Calculations on K3NaPu2O9 (P-3m1, No. 164) with r²SCAN yield an electron mass (in the ab plane) of 2.8 m_e. With r2SCAN+rVV10, we obtain for LaY$_{2}$ScS$_{6}$ (R3) an electron mass (in the ab plane) of 1.4 m_e and an electron mass (along c) of 3.6 m_e. With r2SCAN+rVV10, we obtain for KSr$_{2}$PuCl$_{8}$ (P2/m) an electron mass (at 3° from [10−1]) of 27 m_e. Calculations on K3MnO3 (P21/c) with r2SCAN+U yield an electron mass (at 3° from the normal to the bc plane) of 2.0 m_e, an electron mass (at 3° from c) of 2.8 m_e and an electron mass (along b) of 3.5 m_e. With r²SCAN, we obtain for Sr2Si5N8 (Pmn21) an electron mass (along c) of 0.68 m_e, an electron mass (along a) of 1.4 m_e and an electron mass (along b) of 3.2 m_e. Calculations on C14H36Cd2Cl8N6 (P-1) with r2SCAN+rVV10 yield an electron mass (at 22° from a) of 1.4 m_e, an electron mass (at 13° from [1−11]) of 1.8 m_e and an electron mass (at 18° from [011]) of 3.6 m_e. With r2SCAN+rVV10, we obtain for KCeSiS$_{4}$ (P2$_{1}$) an electron mass (along b) of 19 m_e. With r2SCAN+rVV10, we obtain for TlCaAsCl$_{6}$ (P312) an electron mass (in the ab plane) of 1.7 m_e and an electron mass (along c) of 0.86 m_e. With r2SCAN+U+rVV10, we obtain for NaFeCl$_{3}$ (P2$_{1}$/m) an electron mass (along b) of 6.3 m_e and an electron mass (along a) of 36 m_e. Calculations on Li$_{3}$SmBi$_{2}$S$_{6}$ (C2/m) with r²SCAN yield an electron mass (at 3° from a) of 0.38 m_e, an electron mass (along b) of 0.42 m_e and an electron mass (at 3° from the normal to the ab plane) of 4.5 m_e. Calculations on C6H13CdNO9 (P21) with r2SCAN+rVV10 yield an electron mass (at 8° from the normal to the bc plane) of 0.85 m_e, an electron mass (along b) of 0.87 m_e and an electron mass (at 8° from c) of 1.9 m_e. Calculations on CsPbPS4 (Pnma) with r2SCAN+rVV10 yield an electron mass (along c) of 0.37 m_e and an electron mass (along b) of 1.0 m_e. With r²SCAN, we obtain for CsBiF$_{4}$ (Cmcm) an electron mass (along a) of 0.24 m_e and an electron mass (along c) of 9.3 m_e. Calculations on Li6Te2S (I4/mmm) with r²SCAN yield an electron mass (in the ab plane) of 0.40 m_e and an electron mass (along c) of 0.39 m_e. Calculations on CsLiHgSe$_{2}$ (I$\bar{4}$m2) with r2SCAN+rVV10 yield an electron mass (in the ab plane) of 0.20 m_e and an electron mass (along c) of 0.19 m_e. With r²SCAN, we obtain for AgMg$_{2}$PuO$_{6}$ (R3) an electron mass (in the ab plane) of 3.0 m_e and an electron mass (along c) of 31 m_e. Calculations on RbI$_{2}$Br (Cm) with r2SCAN+rVV10 yield an electron mass (at 12° from [101]) of 0.36 m_e, an electron mass (along b) of 2.7 m_e and an electron mass (at 20° from [10−1]) of 4.9 m_e. With r2SCAN+U+rVV10, we obtain for CdMn$_{2}$Cl$_{6}$ (P$\bar{3}$1m) an electron mass (in the ab plane) of 0.55 m_e and an electron mass (along c) of 0.81 m_e. Calculations on Rb$_{2}$NaInO$_{3}$ (Cmme) with r²SCAN yield an electron mass (along a) of 0.34 m_e, an electron mass (along b) of 0.37 m_e and an electron mass (along c) of 0.37 m_e. With r²SCAN, we obtain for BaPtCm2O5 (P4/mbm) an electron mass (in the ab plane) of 2.5 m_e and an electron mass (along c) of 20 m_e. Calculations on Ba2BeNpS5 (Cmc21) with r2SCAN+rVV10 yield an electron mass (along a) of 3.5 m_e and an electron mass (along b) of 26 m_e. With r2SCAN+rVV10, we obtain for Ba$_{2}$SbO$_{2}$SBr (P2$_{1}$/m) an electron mass (along b) of 0.70 m_e, an electron mass (normal to the ab plane) of 0.88 m_e and an electron mass (along a) of 7.9 m_e. With r2SCAN+rVV10, we obtain for LiBaNpSe$_{3}$ (Cmcm) an electron mass (along a) of 0.30 m_e, an electron mass (along c) of 0.57 m_e and an electron mass (along b) of 0.58 m_e. With r²SCAN, we obtain for HgSO$_{4}$ (Pmn2$_{1}$) an electron mass (along a) of 0.30 m_e, an electron mass (along c) of 0.44 m_e and an electron mass (along b) of 0.45 m_e. With r²SCAN, we obtain for Ca6AuN3Br2 (P-3m1, No. 164) an electron mass (in the ab plane) of 0.20 m_e. With r2SCAN+rVV10, we obtain for C$_{6}$H$_{10}$O$_{3}$N$_{2}$·H$_{2}$O (P1) an electron mass (at 7° from [110]) of 1.4 m_e, an electron mass (at 16° from [1−10]) of 3.3 m_e and an electron mass (at 16° from the normal to the ab plane) of 8.0 m_e. With r2SCAN+rVV10, we obtain for C$_{12}$H$_{6}$N$_{4}$O$_{2}$S$_{2}$ (P2$_{1}$/c) an electron mass (along a) of 2.4 m_e and an electron mass (along b) of 7.7 m_e. With r²SCAN, we obtain for Ag$_{2}$CuAsO$_{4}$ (P1) an electron mass (at 28° from the normal to the ac plane) of 0.49 m_e, an electron mass (at 23° from a) of 1.2 m_e and an electron mass (at 27° from c) of 2.6 m_e. With r2SCAN+U, we obtain for NiTaO(PO4)2 (Pnma) an electron mass (along b) of 6.8 m_e. With r2SCAN+rVV10, we obtain for Tl$_{3}$LaPr$_{2}$Te$_{6}$ (C2/m) an electron mass (along a) of 0.45 m_e, an electron mass (along b) of 0.47 m_e and an electron mass (normal to the ab plane) of 2.4 m_e. Calculations on CsSmMnSe3 (Cmcm) with r2SCAN+rVV10 yield an electron mass (along c) of 1.6 m_e, an electron mass (along a) of 1.7 m_e and an electron mass (along b) of 17 m_e. Calculations on C30H28Co2N6O10 (P-1) with r2SCAN+rVV10 yield an electron mass (along b) of 48 m_e.